DFT results

r2SCAN gives Au4AlP10 (space group R3m, No. 160) a cell parameter a of 7.293 angstrom and a c-axis length of 18.28 angstrom.

r2SCAN gives Hf replacing Zr (8-fold site) in Zr5Pb3 (space group P63/mcm, No. 193) (1-in-20 replacement) a cell parameter a of 8.618 angstrom, a c-axis length of 5.865 angstrom, an average distance from the dopant site to its 8 nearest neighbors of 3.006 angstrom and a volumetric strain based on volume per atom of -0.178 %.

HSE06 predicts that perovskite YGaO3 has a cell parameter a of 5.529 angstrom, a length of lattice vector b of 7.539 angstrom and a c-axis length of 5.249 angstrom.

r²SCAN+rVV10 gives P replacing O (site 1 of 5) in CoC14N2H18O5 (space group Pm, No. 6) (1-in-5 replacement) a cell parameter a of 6.544 angstrom, a length of lattice vector b of 7.210 angstrom, a c-axis length of 10.75 angstrom, a mean nearest-neighbor distance dNN of the dopant site of 1.725 angstrom and a volumetric strain based on volume per atom of 12.07 %.